Computed values

(10-14) MgCl2, ligand transfer Cl* + H(Me2amd) → Me2amd* + HCl (Me2amd = N,N'-dimethylacetamidinate), which hands Me2amd to a top Mg atom (originally bonded to 5 Cl), 1.56 nm² slab cell / HSE06-D3(BJ)//r²SCAN+rVV10 (remark: r2SCAN+rVV10 missed its lab check on barriers; a lower path may exist; the product has a lower form; the saddle may be that of another motion) / overall barrier height with desorption, max(Ej − Ei) for state j after state i 2.47 eV
a-GaZnO (Ga:Zn = 1:5), Zn atom (neighbours O at 1.96, 2.02 and 2.15 Å; H at 1.62 Å; nearest metal Zn at 2.81 Å; 1.62 Å from the defect) at interstitial H (charge -1; as H on metal; nearest metals Zn at 1.6 Å, Zn at 1.7 Å, Zn at 2.2 Å, Zn at 2.8 Å and Zn at 3.2 Å) / LAK on r²SCAN geometries (remark: such values missed their lab check; a learned potential made the glass; usually not the lowest form at this charge; includes a lasting rearrangement of the glass) / ⁶⁷Zn C_Q -20.7 MHz / ηQ 0.66
(010) 180° domain wall in orthorhombic Pca21 ZrO2, with the tetragonal pattern reversed and the polar layers in register, which is locally Pbca, strained across the polar axis by 0% along a and +3% along b / DFT (r2SCAN) (remark: not checked against measurements) / domain wall formation energy (DWE) 17.8 mJ/m² / areal energy barrier for the whole domain wall to move by one step, oxygen not leaving its cation tetrahedron 463.3 mJ/m² / polarization jump across the domain wall, O kept within its cation tetrahedron 92.8 μC/cm²
the reaction AlH(Cp)* → AlH* + (Cp)* on Al-terminated RuAl(100) / harmonic transition-state theory on RPBE//rev-vdW-DF2 (remark: DFT didn't follow the whole path) / log10(k1/s⁻¹), forward step, T = 200 °C 8.3 / log10(k1/s⁻¹), forward step, T = 300 °C 9.0 / log10(k1/s⁻¹), forward step, T = 400 °C 9.6 / log10 of the backward rate constant in site⁻¹ s⁻¹ at 300 °C and unit coverages 7.4
amorphous indium gallium zinc oxide with an atomic ratio of In:Ga:Zn = 3:1:1, In atom (bonded to 6 O; 3.27 Å from the defect) at interstitial H (charge -1; as a hydroxyl; nearest metals In at 2.7 Å, In at 2.7 Å, In at 3.0 Å, In at 3.3 Å and In at 3.5 Å) / DFT (r2SCAN) (remark: not checked against measurements; a learned potential made the glass; it may ionize in a larger cell; metals trap two of the electrons, and in HSE06 such forms are almost never as stable as charge +1; without the cell's charged background, about 0.2 eV higher per unit of positive charge; with the core hole its sign may differ) / In 1s binding energy shift without final-state effects, relative to the In average in the defect-free film -0.02 eV / initial-state contribution to the In 1s binding energy shift, referenced to the same atom with no defect present -0.10 eV
C (space group Fd-3m), Mg on C's site, charge +1, 3 unpaired electrons, no free-carrier scattering, 1e20 defects/cm³ / r²SCAN + T-matrix and Boltzmann transport (remark: this method missed its lab check on dopants that give free carriers; leaves out scattering by the defect's spin or reorientation) / mean phonon relaxation rate due to defect scattering at 4 THz 1.9 ns⁻¹ / mean phonon relaxation rate due to defect scattering at 6 THz 370 ns⁻¹ / mean phonon relaxation rate due to defect scattering at 8 THz 57 ns⁻¹ / mean phonon relaxation rate due to defect scattering at 12 THz 56 ns⁻¹ / mean phonon relaxation rate due to defect scattering at 16 THz 130 ns⁻¹ / mean phonon relaxation rate due to defect scattering at 24 THz 110 ns⁻¹
gas-phase ion-pair formation e⁻ + MoCl2(NMe2) → MoCl2⁻ + NMe2⁺ + e⁻ / PBE0-D3(BJ)//ωB97X-D3(BJ) (remark: not checked against measurements; a ground state's spin is unsure; the ion is taken intact, though it has a lower isomer) / reaction threshold energy from thermochemistry at 0 K 9.63 eV
hydroxylated (101) face of α-cristobalite SiO2 with 4.9 OH nm⁻² present as single silanols, gain peak (mostly the scissor of NH2 bonded to Hf and N) in the infrared difference spectrum (after less before, reacting groups only, field normal to the surface, 20 cm-1 line width) of the step O-HfCl3* + N2H4 → O-HfCl2(NHNH2)* + HCl (earlier: HfCl4 binds at O-H and loses Cl as HCl), 1.6 nm² per periodic cell / r²SCAN+rVV10 (remark: such values missed their lab check in r2SCAN+rVV10; the product may have lower forms) / harmonic wavenumber 1631 cm⁻¹
zinc-blende Ge0.5Si0.5, Sb substituting for Ge, ordered approximant, net defect charge +1 e, 1×10²⁶ defects/m³, e-ph scattering omitted / HSE06 (partly with r²SCAN force constants) + T-matrix and Boltzmann transport (remark: the same calculation in r2SCAN missed its lab check on dopants that give free carriers; the real, disordered material conducts heat much less well) / average phonon-defect relaxation rate 1/τ at 0.5 THz, mass mismatch only 0.0044 ns⁻¹ / average phonon-defect relaxation rate 1/τ at 1 THz, mass mismatch only 0.083 ns⁻¹ / average phonon-defect relaxation rate 1/τ at 1.5 THz, mass mismatch only 0.58 ns⁻¹ / average phonon-defect relaxation rate 1/τ at 2 THz, mass mismatch only 3.5 ns⁻¹ / average phonon-defect relaxation rate 1/τ at 3 THz, mass mismatch only 35 ns⁻¹ / average phonon-defect relaxation rate 1/τ at 4 THz, mass mismatch only 19 ns⁻¹
bare amorphous InGaZnO4, surface Zn atom (bonded to 3 O, and to Cl of the adsorbate; 1.7 Å below the adsorbate-free surface's top heavy atom) beside intact adsorbed AlCl3, coverage 0.86 per nm² / HSE06 ΔSCF on r²SCAN+rVV10 geometries (remark: its lab check passed, but had no case like this; one small patch, and a learned potential made the glass) / ΔBE(Zn 2p3/2) vs. the substrate peak 0.53 eV
the gas-phase ion-pair formation e⁻ + BCl3(NHMe2) → BCl3⁻ + HNMe2⁺ + e⁻ / ωB97M-V//ωB97X-D3(BJ) (remark: not checked against measurements) / reaction threshold energy from thermochemistry at 0 K 9.15 eV
electron-impact ion-pair formation from gas-phase TaO2 giving TaO⁺ and O⁻ / PBE0-D3(BJ)//ωB97X-D3(BJ) (remark: not checked against measurements) / reaction threshold energy from thermochemistry at 0 K 13.23 eV
Al3Nb (niobium trialuminide) (space group I4/mmm, no. 139), W substituting for Nb, D0_22 structure / LAK + defect scattering theory (remark: not checked against measurements; only the initial slope, as a whole at.% may add far less; may not be converged with the cell's size; spin-orbit coupling would change it) / orientationally averaged specific residual resistivity (dilute limit) 25.1 μΩ cm per at.%
trigonal yttrium oxide fluoride, W interstitial / r²SCAN with HSE06 band edges (remark: a lower state may be missing; spin-orbit coupling matters here, and is left out; less sure for a partly filled d or f shell; the host's gap may be too narrow) / double donor level (+/2+) above Ev 4.39 eV / double donor level (+/2+) below Ec 2.25 eV / donor level (0/+) above Ev 5.46 eV / donor level (0/+) below Ec 1.18 eV
amorphous indium gallium zinc oxide with an atomic ratio of In:Ga:Zn = 2:2:1, In atom (bonded to 6 O; 2.53 Å from the defect) at interstitial H (charge -1; as a hydroxyl; nearest metals Ga at 2.3 Å, In at 2.5 Å, In at 2.7 Å, In at 2.9 Å and Zn at 3.2 Å) / LAK on r²SCAN geometries (remark: such values missed their lab check, which had only other elements; a learned potential made the glass; metals trap two of the electrons, and in HSE06 such forms are almost never as stable as charge +1) / ¹¹⁵In NMR quadrupolar coupling parameter C_Q -255 MHz
polar orthorhombic (Pca21) HfO2 with Ca on 3.12% of the cation sites and compensating vacancies on 1.56% of the O sites, (111) film at -1% biaxial strain, one quasi-random Hf31CaO63 cell, uniform polarization reversal with the polar and spacer layers swapping roles / r²SCAN+rVV10 (remark: not checked against measurements; the band's highest image may be no saddle) / switching barrier Eb 74.1 meV per formula unit